First-principles data

At the r²SCAN+rVV10 with HSE06 band edges level, P42/mnm GeO2(100) on F-43m BeSe(110) shows a hole barrier from GeO2 into BeSe of -2.96 eV and an electron barrier from BeSe into GeO2 of -2.55 eV. According to r²SCAN+rVV10, orthorhombic PdSe2(001) on monoclinic Al2O3(100) has a work of separation of 0.44 J m-2, a minimum interfacial distance of 2.90 Å and an interfacial dipole of -0.19 eV. According to dielectric-dependent PBE0, amorphous P0.8La0.2O2.3 on GaN (remark: a learned potential made the glass) has a theoretical Eg,ins of 9.032 eV. According to r²SCAN with HSE06 band edges, ZnO(0001) with an IrGa overlayer (remark: this method failed its lab check) has a φBn of 0.22 eV and a φBp of 2.28 eV. According to DFT-r2SCAN, the interface between crystalline Hf3MoC4 and HfSiO4, interfacial oxygen 2 nm⁻² (remark: a learned potential made the glass) has a separated-electrode WF of 5.206 eV and an unrelaxed W_sep of 2.326 J m-2. According to r²SCAN+rVV10, delafossite PtCoO2(01-12) on monoclinic Ni3Sn4(001) has a work of separation of 2.00 J m-2, a minimum interfacial distance of 2.25 Å and a Φ(PtCoO2) − Φ(Ni3Sn4) of 0.76 eV. At the r²SCAN+rVV10 level, cubic GaP(111)B on rhombohedral InSe(0001) shows a work of separation of 0.25 J m-2, a minimum interfacial distance of 3.65 Å and an interfacial dipole of 0.17 eV. According to DFT-r2SCAN, the interface between crystalline Ta and HfSiO4, interfacial oxygen 2 nm⁻² (remark: a learned potential made the glass) has a separated-electrode WF of 4.663 eV and an unrelaxed W_sep of 2.005 J m-2. According to r²SCAN+rVV10, Cu(001) on LaPO4(010) (monazite structure) has an interface distance d_int of 1.83 Å. According to r²SCAN+rVV10, P63mc AlN(11-20) on Im-3m Nb(100) (remark: this method missed its lab check) has an electronic contribution to the film's out-of-plane dielectric constant of 4.20. According to DFT-HSE06, NiSi2(110)/Si(110) interface with Ga substituted for Si (1.59×10¹⁴ per cm²) (remark: an idealized interface; the same calculation in r2SCAN failed its lab check) has a ΦBn of 0.45 eV and a hole barrier height of 0.70 eV. At the r²SCAN with hybrid band edges level, a Ga0.5Ta0.5O1.45N0.36/GaN gate stack (remark: a learned potential made the glass; this method failed a lab check: barrier for electrons) shows an electron injection barrier of 1.384 eV. According to dielectric-dependent PBE0, an Al0.9Y0.1O1.5/GaN gate stack (remark: a learned potential made the glass) has a theoretical Eg,ins of 7.050 eV. According to r²SCAN+rVV10, tetragonal Sr2Nb5O9(001) on NaCl-type TbTe(100) has a work of separation of 2.37 J m-2, a minimum interfacial distance of 2.39 Å and a Φ(Sr2Nb5O9) − Φ(TbTe) of 0.06 eV. According to r²SCAN with HSE06 band edges, AlSb(001) with a Sb overlayer (remark: this method failed a lab check: a barrier's change between two contacts on one III–V crystal; this method failed a lab check: a barrier's change between two nitrides or other such compounds on Si or Ge) has a φBn of 0.63 eV and a φBp of 0.95 eV. At the a dielectric-dependent hybrid with spin–orbit coupling level, the LaxY1−xInO3 (x = 0.5)/SrxPb1−xHfO3 (x = 0.5) interface (substrate: Sr0.5Pb0.5HfO3(001)) shows a hole barrier from La0.5Y0.5InO3 into Sr0.5Pb0.5HfO3 of -0.574 eV, a theoretical band gap Eg of La0.5Y0.5InO3 of 4.721 eV and a theoretical band gap Eg of Sr0.5Pb0.5HfO3 of 4.271 eV. At the DFT-r2SCAN level, Si(110) with a PtSi overlayer, with In segregated at the interface shows an areal energy density of the interface of 0.72 J m-2. According to r²SCAN+rVV10, cubic RhSi(110) on orthorhombic MoO3(100) has a minimum interfacial distance of 1.59 Å and an interfacial dipole of -1.46 eV. According to r²SCAN+rVV10, rhombohedral Ti8C5(01-12) on B1 MgO(100) (remark: this method failed a lab check: work of separation) has a work of separation of 2.43 J m-2. According to r²SCAN+rVV10, hexagonal PtSb(10-10) on orthorhombic Bi2TeO6(110) has a minimum interfacial distance of 1.97 Å and an interfacial dipole of -0.45 eV. According to HSE06 with spin–orbit coupling, the ZnO/MgxZn1−xO (x = 0.1875) interface (substrate: ZnO(0001)) (remark: this method failed a lab check: barrier for holes) has a hole barrier from ZnO into Mg0.1875Zn0.8125O of 0.141 eV. At the r²SCAN+rVV10 level, trigonal BiPO4(10-10) on tetragonal CuAlS2(101) shows a minimum interfacial distance of 1.75 Å. According to r²SCAN+rVV10, Ia-3 La2O3(110) on Im-3m Mo(110) (remark: this method missed its lab check) has a film material's bulk k-value (static, out-of-plane) of 16.6 and an optical permittivity ε_opt of the film material (bulk crystal, along the film normal) of 4.03. At the DFT-r2SCAN level, LuSi on Si(001), with segregated Ga shows an areal energy density of the interface of 1.06 J m-2. According to DFT-r2SCAN, 6H-SiC(0001) with a HfAl3 overlayer has an areal energy density of the interface of 1.80 J m-2. At the r²SCAN+rVV10 level, cubic YPd3(100) on cubic LaSe(100) shows a work of separation of 2.44 J m-2, a minimum interfacial distance of 2.49 Å and a Φ(YPd3) − Φ(LaSe) of 2.50 eV. At the r²SCAN+rVV10 with HSE06 band edges level, P-4m2 AlInP2(100) [zincblende (110)] on P42/mnm GeO2(110) shows a hole barrier from AlInP2 into GeO2 of 2.19 eV and an electron barrier from GeO2 into AlInP2 of 0.63 eV. According to r²SCAN+rVV10, cubic ZrO2(111) on ML WS2 (remark: this method missed its lab check) has a film material's bulk k-value (static, out-of-plane) of 37.8 and an optical permittivity ε_opt of the film material (bulk crystal, along the film normal) of 5.33. According to r²SCAN+rVV10, B2 SmRh(111) on rhombohedral Sb2Te2Se(0001) has a minimum interfacial distance of 2.61 Å and an interfacial dipole of -1.20 eV. At the DFT-r2SCAN level, Zr5Si3 on Si(110), with segregated La shows an areal energy density of the interface of 0.33 J m-2. At the DFT-r2SCAN level, Si(001) with a TiSi overlayer, with P segregated at the interface shows an areal energy density of the interface of 1.37 J m-2. At the r²SCAN+rVV10 level, D03-ordered Fe3Al(111) on vacancy-ordered double perovskite Cs2ZrCl6(111) shows a minimum interfacial distance of 2.42 Å and an interfacial dipole of 0.51 eV.